Calculated properties

| Formula | Symmetry | System | Theory | Remark | Result | experiment |
|---|---|---|---|---|---|---|
| stishovite (silica) | - | uniaxially strained by +4.5% along [110], zero transverse strain | GGA-PBEsol | - | min. optical phonon freq. at Γ (imag. as negative) 226.7 cm-1; relative permittivity ε_r (electronic contribution, averaged over directions) 3.523 | unstrained SiO2 (amorphous): electronic permittivity 2.15 (high-frequency dielectric constant) |
| Sn2BiTaO6 | R-3 | - | GGA-PBE | - | min. optical phonon freq. at Γ (imag. as negative) -49.71 cm-1; relative permittivity ε_r (electronic contribution, averaged over directions) 7.650; long-wavelength refractive index n_∞ averaged over polarisation directions 2.766 | - |
| CuAu-ordered Al0.5Ga0.5N | - | - | r²SCAN+D3(BJ) | - | min. optical phonon freq. at Γ (imag. as negative) 264.2 cm-1 | - |
| zinc-blende SiGe | F-43m | +1.5% biaxial strain in the (001) plane | GGA-PBEsol | - | min. optical phonon freq. at Γ (imag. as negative) 398.4 cm-1 | - |
| Ir8GeSi7 | R3 | - | MACE-MPA-0 (machine-learned potential) | - | min. optical phonon freq. at Γ (imag. as negative) 89.50 cm-1 | - |
| Ta2NS | Amm2 | - | PET-OMat-S (machine-learned potential) | - | min. optical phonon freq. at Γ (imag. as negative) -35.53 cm-1 | - |
| GaAlNAs | P3m1 | in the unit cell of GaAlNP | GGA-PBE | doubtful: differences from other cells or methods may come from unequal k-meshes, smearings or other settings | min. optical phonon freq. at Γ (imag. as negative) 78.36 cm-1 | - |
| CdZn2Te3 | I-4m2 | +3% shear deformation between [001] and [110] | PET-MAD-S 1.6 (machine-learned potential) | - | min. optical phonon freq. at Γ (imag. as negative) 38.60 cm-1 | - |
| PbGe3 | P3m1 | - | PET-OMAD-S (machine-learned potential) | - | min. optical phonon freq. at Γ (imag. as negative) 24.02 cm-1 | - |
| KBiTe2 | R-3m | -0.8% biaxial strain parallel to (0001) | GGA-PBE | - | min. optical phonon freq. at Γ (imag. as negative) 63.13 cm-1 | - |
| Ba2TiNbO6 | P4/mmm | at 2.5 GPa | GGA-PBEsol | - | min. optical phonon freq. at Γ (imag. as negative) 101.3 cm-1 | - |
| ordered AlP0.25Sb0.75 | P-4m2 | +1.5% shear deformation between [001] and [110] | PET-MAD-S 1.6 (machine-learned potential) | - | min. optical phonon freq. at Γ (imag. as negative) 61.69 cm-1 | - |
| Sr2HfFeO6 | Fm-3m | - | SevenNet-l3i5 (machine-learned potential) | - | min. optical phonon freq. at Γ (imag. as negative) -106.3 cm-1 | - |
| AgInAsCl | P3m1 | +2% biaxial strain parallel to (0001) | r²SCAN | - | min. optical phonon freq. at Γ (imag. as negative) 24.71 cm-1 | - |
| lead zirconate | Pm-3m | in the unit cell of PbTiO3 | GGA-PBEsol | - | min. optical phonon freq. at Γ (imag. as negative) -220.4 cm-1 | - |
| ZnGeCl6 | - | atomically thin sheet, in the unit cell of ZnGeBr6 | GGA-PBEsol | - | min. optical phonon freq. at Γ (imag. as negative) 63.59 cm-1 | - |
| CoPt3Ni4Si8 | Pm | - | PET-OMat-S (machine-learned potential) | - | min. optical phonon freq. at Γ (imag. as negative) 77.18 cm-1 | - |
| sphalerite-type cadmium selenide | - | +1.5% biaxial strain parallel to (111) | GGA-PBEsol | - | min. optical phonon freq. at Γ (imag. as negative) 162.6 cm-1 | - |
| Co2Ni2Cu | R3m | - | EAM (force field) | - | min. optical phonon freq. at Γ (imag. as negative) 78.67 cm-1 | - |
| rock-salt LaAs | Fm-3m | -3% biaxial strain in the (001) plane, other dimensions held | MACE-MPA-0 (machine-learned potential) | - | min. optical phonon freq. at Γ (imag. as negative) 116.2 cm-1 | - |
| Sc4Se3S | Pm-3m | - | PET-OMat-S (machine-learned potential) | - | min. optical phonon freq. at Γ (imag. as negative) -31.73 cm-1 | - |
| ordered InTe0.5Se0.25S0.25 | P3m1 | - | PET-OMat-S+D3(BJ) (machine-learned potential) | - | min. optical phonon freq. at Γ (imag. as negative) 17.34 cm-1 | - |
| 2H-copper indium oxide | - | +2.4% shear deformation between [11-20] and [0001] | GGA-PBE | - | min. optical phonon freq. at Γ (imag. as negative) 38.01 cm-1 | - |
| L12 NbRu3 | Pm-3m | -2.4% biaxial strain in the (001) plane, other dimensions held | GGA-PBEsol | - | min. optical phonon freq. at Γ (imag. as negative) 162.7 cm-1 | - |
| TiCo6Ge4Si2 | P-6m2 | - | PET-OMat-S (machine-learned potential) | - | min. optical phonon freq. at Γ (imag. as negative) -79.78 cm-1 | - |
| ferroelectric lithium tantalate | R3c | - | GGA-PBEsol | - | min. optical phonon freq. at Γ (imag. as negative) 140.6 cm-1; relative permittivity ε_r (electronic contribution, averaged over directions) 5.188 | electronic permittivity 4.497 (single crystal, in the basal plane, 300 K, polarized infrared reflectivity) |
| CaY | Pm-3m | -3% uniaxial deformation along [110] | r²SCAN | - | min. optical phonon freq. at Γ (imag. as negative) 171.7 cm-1 | - |
| RuCoPtCu | P4mm | - | SevenNet-0 (machine-learned potential) | - | min. optical phonon freq. at Γ (imag. as negative) 74.64 cm-1 | - |
| MnCdC2O6 | R-3 | - | GGA-PBEsol | - | min. optical phonon freq. at Γ (imag. as negative) 113.4 cm-1 | - |
| Ga2SbCl | R-3m | - | PET-OMat-S (machine-learned potential) | - | min. optical phonon freq. at Γ (imag. as negative) -80.89 cm-1 | - |
| ordered TiSi0.75Ge0.25 | P2/m | - | PET-MAD-S 1.6 (machine-learned potential) | - | min. optical phonon freq. at Γ (imag. as negative) 62.80 cm-1 | - |
| GaAl2As3 | I-4m2 | +1% uniaxial strain along [001] | PET-MAD-S 1.6 (machine-learned potential) | - | min. optical phonon freq. at Γ (imag. as negative) 85.92 cm-1 | - |